DFT results

At the DFT (r2SCAN) level, orthorhombic AgMoO2(AsO4) (space group P212121) shows a volume of 13.7 Å³ per atom.
According to r2SCAN+rVV10, hexagonal NaPbSb (space group P63mc) has a volume of 33.9 Å³ per atom.
According to DFT (r2SCAN), FePSe (space group P21/c) has a volume of 14.5 Å³ per atom.
According to rev-vdW-DF2, rhombohedral Tl2SnO2 (space group R-3m) has a volume of 20.7 Å³ per atom.